When Hf substituting for La in LaNi4Si [Cmmm] (1 in 6) is calculated with DFT-r2SCAN, the density of states within about 0.4 eV of the Fermi energy is 0.601 states/eV per atom.
We ran DFT-PBEsol on W at the Mo position (next to 1 Mo and 7 Ta) in rhombohedral Mo$_3$Ta$_4$ [R3m] (1 out of 12) and found that its energy of substitution is 0.16 eV.
When a (010)-oriented surface of orthorhombic AgAuCa$_4$N$_2$ [Amm2] (slab thickness = 7.0 Å) is calculated with DFT-HSE06, the theoretical minimum direct band gap is 0.217 eV.
When P at the Te position in cubic mercuric telluride (HgTe) [F$\bar{4}$3m] (1 out of 16) is calculated with DFT-r2SCAN, the energy of substitution is 1.04 eV.
When Re substituting for Zn in ilmenite-type ZnSnO3 [R-3] (1 in 8) is calculated with r2SCAN+D3(BJ)-ATM (remark: doubtful: differences from other cells or methods may come from unequal k-meshes, smearings or other settings), the maximum atom-resolved spin moment is 1.751 Bohr magnetons.
We ran MS-PBEl on the (100) surface of TaMo3CN [Imm2] (8.5 Å film) (remark: doubtful: it includes the strain energy of another functional's geometry) and found that its surface formation energy is 2.05 J/m2.
When Hf6MoAl [I4/mmm] is calculated with N12 (remark: doubtful: it includes the strain energy of another functional's geometry), the formation energy from the elements is -0.12 eV/atom.
When a neutral Si vacancy (site 2 of 5) in SnSi11 [P31m] (36-atom cell) is calculated with HSEsol, the maximum atom-resolved spin moment is 0.000 Bohr magnetons.
We ran DFT-HSE06 on the (100) surface of Ag4Al7 [C2/m] (9.1 Å film) and found that its work function Φ is 3.85 eV.
When MgPtPdAl [F-43m] is calculated with DFT-PBEsol, the lowest zone-centre optic mode frequency (negative when imaginary) is 113.8 cm-1.
When Zn at the Ga position (site 3 of 3) in monoclinic ordered Ga$_{0.75}$Al$_{0.25}$As [P2$_1$] (1 out of 12) is calculated with r2SCAN+SOC (remark: doubtful: it includes the strain energy of another functional's geometry), the energy of substitution is 0.49 eV.
We ran DFT-HSE06 on a neutral Si vacancy (site 4 of 5) in SnSi5C2Ge4 [P1] (24-atom cell) and found that its density of states within about 0.4 eV of the Fermi energy is 0.094 states/eV per atom.
We ran DFT-PBEsol on Cl at the O position (site 3 of 3) in monoclinic YSr$_2$SbO$_6$ [P2$_1$/c] (1 out of 24) and found that its theoretical maximum bandgap in the neighbourhood of the Fermi energy is 2.853 eV and its theoretical energy separation between the highest filled and lowest empty states is 0.000 eV.
We ran DSH on SnGe2Si9 [Cm] and found that its theoretical maximum bandgap in the neighbourhood of the Fermi energy is 0.885 eV and its theoretical energy separation between the highest filled and lowest empty states is 0.885 eV.
We ran DFT-r2SCAN on a neutral vacancy on the Te sublattice (site 2 of 3) in monoclinic ordered CdSe$_{0.25}$Te$_{0.75}$ [Pc] (32-atom cell, chemical potentials of the pure elements) (remark: doubtful: it includes the strain energy of another functional's geometry) and found that its defect formation energy is 2.41 eV.
We ran DFT-HSE06 on N at the O position (next to 3 Lu) in hexagonal ScLuY$_2$O$_6$ [P$\bar{6}$m2] (1 out of 18) (remark: doubtful) and found that its theoretical maximum bandgap in the neighbourhood of the Fermi energy is 2.634 eV.
When a sheet of MnS2 is calculated with DFT-HSE06, the theoretical maximum bandgap in the neighbourhood of the Fermi energy is 1.132 eV, the theoretical energy separation between the highest filled and lowest empty states is 1.132 eV and the maximum atom-resolved spin moment is 3.477 Bohr magnetons.
When tetragonal ReRa$_2$AgS$_4$O$_2$ [I4/mmm] is calculated with SCAN, the density of states within about 0.4 eV of the Fermi energy is 0.322 states/eV per atom.
We ran DFT-PBEsol on a neutral vacancy on the O sublattice (3-fold site) in β-CdUO$_4$ (cell size N$_{atoms}$ = 24) and found that its average outward breathing displacement of the defect's nearest neighbours is 0.035 Å and its maximum change in position of a host atom is 0.113 Å.
We ran TM on tetragonal SnHgNa$_2$Se$_4$ [I$\bar{4}$] and found that its electron effective mass is 0.22 mₑ.
We ran DFT-r2SCAN on a neutral vacancy on the Al sublattice in tetragonal AlCo$_2$Mo [P4/mmm] (32-atom cell, chemical potentials of the pure elements) and found that its defect formation energy is 3.52 eV.
When orthorhombic AlRu$_2$La$_2$ [Immm] is calculated with DFT-r2SCAN, the density of states within about 0.4 eV of the Fermi energy is 0.640 states/eV per atom.
When trigonal Bi$_2$Zn$_2$Ca [P$\bar{3}$m1] is calculated with DFT (LDA), the density of states within about 0.2 eV of the Fermi energy is 0.085 states/eV per atom.
We ran DFT-r2SCAN on GaAlBAs3 [Pm] and found that its electron effective mass is 0.30 mₑ.
When a (001)-oriented surface of triclinic SnNi$_8$As$_2$ [P$\bar{1}$] (slab thickness = 12.0 Å) is calculated with PET-OMat-S (machine-learned potential), the surface formation energy is 1.39 J/m2.
When a (001)-oriented surface of orthorhombic VZnO$_3$ [Pnma] (slab thickness = 5.0 Å) is calculated with DFT-PBEsol, the work function Φ is 4.38 eV.
We ran SevenNet-0 (machine-learned potential) on orthorhombic BiCoLa$_4$Sb [Amm2] and found that its polycrystalline shear wave velocity is 1.180 km s⁻¹ and its θ$_D$^el is 127.6 K.
We ran r2SCAN+rVV10 on monoclinic AlGeSe [C2/m] and found that its V/N is 24.2 A^3/atom.
When a neutral interstitial Li atom in triclinic ordered Si$_{3.5}$Ge$_{1.5}$C$_2$ [P1] (cell size N$_{atoms}$ = 28) is calculated with vdW-DF-cx, the density of states within about 0.4 eV of the Fermi energy is 0.129 states/eV per atom.
When a (101)-oriented surface of tetragonal ZnLaPO [P4/nmm] (slab thickness = 10.9 Å) is calculated with r2SCAN+D3(BJ), the ionization potential is 2.92 eV.
When the (11-20) surface of ZrNbCGe [P-3m1] (8.1 Å film) is calculated with DFT-HSE06, the work function Φ is 3.53 eV.
When PdPt2NiGe2 [P3m1] is calculated with MACE-MPA-0 (machine-learned potential), the lowest zone-centre optic mode frequency (negative when imaginary) is 78.65 cm-1.